First-principles data

| compound | case | theory | remark | result |
|---|---|---|---|---|
| α-cristobalite SiO2(101) surface with 4.9 single silanol groups per nm² | band of the Si-O stretch of OH bonded to Hf and Si (mixed with the torsion of OH bonded to Si; 2 modes per cell) at the reacting site before the step Hf-O-H* + Ti(OMe)4 → Hf-O-Ti(OMe)3* + MeOH (earlier: HfCl4 binds at O-H and loses Cl as HCl, then H2O replaces the grafted group's Cl with OH, releasing HCl (three times)), slab model with a cell area of 1.6 nm² | r2SCAN+rVV10 | such values missed their lab check in r2SCAN+rVV10 | minimum harmonic wavenumber among the band's modes 839 cm⁻¹; highest harmonic normal-mode frequency within the band 857 cm⁻¹; harmonic frequency (E ⊥ surface) 856 cm⁻¹; harmonic frequency for in-plane polarization 842 cm⁻¹ |
| one HCl molecule on free-standing graphene with a 16-atom hole (four rings, fused as in pyrene) whose 10 rim atoms are replaced by O | - | r2SCAN+rVV10 | r2SCAN+rVV10 missed its lab check on the few such cases measured | energy of physisorption (negative if energetically favourable) -0.168 eV |